Simulation summary

## SnZrCa2O6 (Pmm2, no. 25)
HISS results
computed band gap: 5.85 eV

## strontium peroxide (Pa-3, no. 205)
LDA results
computed band gap: 3.07 eV

## PdNi2InSb (P3m1), +1% biaxial strain in the (0001) plane
HISS+SOC results
computed band gap: 0.00 eV

## ordered Hf0.6Ti0.4Se1.8Te0.2 (P3m1, no. 156)
HSE06+D3(BJ) results
computed band gap: 0.00 eV

## C6H11NO5 (P1, no. 1), 2 GPa
LDA results
computed band gap: 4.46 eV

## CI3F3Si (C2/m, no. 12), 1.5 GPa
HSE06+D3 results
computed band gap: 3.74 eV

## ZnNi4U (F-43m, no. 216), (001) biaxial strain, ε = +2.4%
HSE results
computed band gap: 0.00 eV

## AlAuPtSc (F-43m, no. 216)
HSE results
computed band gap: 0.00 eV

## ordered Ga0.4Al0.6As0.2Sb0.8 (Cm, no. 8)
TPSSh results
computed band gap: 1.09 eV

## Al3PtCoPdHf3 (P-6, no. 174)
BEEF-vdW results
computed band gap: 0.00 eV

## MoNiF6 (R-3, no. 148), uniaxially strained by +1.2% along [0001]
HSE results
computed band gap: 2.31 eV

## Hf2Te (C2/m, no. 12), (001) biaxial strain, ε = +1%
HSEsol results
computed band gap: 0.00 eV

## CH3N3O2S (P-1, no. 2), 1 GPa
HSE06+D3(BJ) results
computed band gap: 5.68 eV

## Al4Co8WNb3 (Pm-3m, no. 221)
SCAN+rVV10 results
computed band gap: 0.00 eV

## W3Ta2N5 (Amm2, no. 38), (001) biaxial strain, ε = -1%
GGA-PBEsol results
computed band gap: 0.00 eV

## AlV4CuTe8 (P-42m, no. 111)
HSE results
computed band gap: 0.00 eV